{"formula": "AlN(10-10), with one NH2 on each top Al and one H on each top N", "case": "band of the antisymmetric C-H stretch of CH3 bonded to C (6 modes per cell) at the reacting site after the step N-H* + Hf(NEtMe)4 → N-Hf(NEtMe)3* + HNEtMe, 0.9 nm² cell", "xc": "DFT-PBEsol", "remark": "the product may have lower forms", "mean length of the stretching bonds [Å]": 1.104}
{"formula": "(2×1) reconstruction of clean Si(001)", "case": "band of the symmetric Si-H stretch of SiH2 bonded to two Si (one mode per cell) at the reacting site after the step SiH2(g) → SiH2* (at the two atoms of one dimer (bare Si and bare Si)), 2.4 nm² cell", "xc": "r2SCAN+rVV10", "remark": "the product may have lower forms", "mean length of the stretching bonds [Å]": 1.483, "Cartesian force constant between the bond's two atoms (along the bond) [eV/Å²]": 17.0}